Calculated properties

α-Al2O3 (space group R-3c), interstitial Ta, charge +1, spin 1, about S6 symmetry, nucleus: Ta with 6 O at 2.15 Å and 2 Al at 2.30 Å, part of the defect and with the most spin; r2SCAN on HSE06 geometries (remark: transition-metal guests' couplings missed their lab check; the orbital term is left out, and may be large; the isotropic part lacks core polarization; in a test radical the isotropic part was over 25% off the all-electron value); axial component b of the ¹⁸¹Ta hyperfine tensor (A∥ = A_iso + 2b): -13.7 MHz
monoclinic hafnium oxide (space group P2_1/c), N–Ta defect pair (N_O–Ta_Hf), charge +1, spin 1/2, on the O site with 3 Hf at a mean 2.08 Å, about C1 symmetry, nucleus: Ta with 6 O at 1.94 to 2.17 Å and 1 N at 2.02 Å, part of the defect, 2.02 Å from the atom with the most spin; DD-PBE0 on HSE06 geometries (remark: transition-metal guests' couplings missed their lab check; this charge is never the stable one; the isotropic part lacks core polarization); axial component b of the ¹⁸¹Ta hyperfine tensor (A∥ = A_iso + 2b): -3.31 MHz
HfZrO4 (HZO) (space group Pc), Sc–Ta defect pair (Sc_Hf–Ta_Hf), polar orthorhombic phase, Hf and Zr in alternate (001) planes, charge -1, spin 1/2, about C1 symmetry, nucleus: Ta with 7 O at 2.04 to 2.28 Å, part of the defect and with the most spin; hybrid DFT (HSE06) (remark: transition-metal guests' couplings missed their lab check; the orbital term is left out, and may be large; the isotropic part lacks core polarization; in a test radical the isotropic part was over 25% off the all-electron value); axial component b of the ¹⁸¹Ta hyperfine tensor (A∥ = A_iso + 2b): -75.7 MHz
baddeleyite (zirconia), Cl–Ta defect pair (Cl_O–Ta_Zr), charge -1, spin 1/2, on the O site with 3 Zr at a mean 2.09 Å, about C1 symmetry, nucleus: Ta with 6 O at 2.09 to 2.32 Å and 1 Cl at 2.39 Å, part of the defect and with the most spin; hybrid DFT (HSE06) (remark: transition-metal guests' couplings missed their lab check; this charge is never the stable one; the orbital term is left out, and may be large; the isotropic part lacks core polarization; in a test radical the isotropic part was over 25% off the all-electron value); axial component b of the ¹⁸¹Ta hyperfine tensor (A∥ = A_iso + 2b): -52.2 MHz